Computed values

When a Pb_{Ag} center (11-fold site) in La2Ag3Cu2 [C2/m] (1 in 12) is calculated with HSE06, the electronic DOS in a window of about ±0.4 eV centered on the Fermi energy is 0.477 states/eV per atom.

When HfNb2Al4 [I4/mmm] is calculated with r²SCAN, the electronic DOS in a window of about ±0.4 eV centered on the Fermi energy is 0.384 states/eV per atom.

We ran HISS on a neutral O_{i} center in Mg5Zn2In [Fmmm] (32-atom cell) and found that its electronic DOS in a window of about ±0.4 eV centered on the Fermi energy is 0.308 states/eV per atom.

We ran HSE06 on an Al_{Si} center in Mo6GaSi [Pm-3] (1 in 4) and found that its electronic DOS in a window of about ±0.4 eV centered on the Fermi energy is 0.383 states/eV per atom.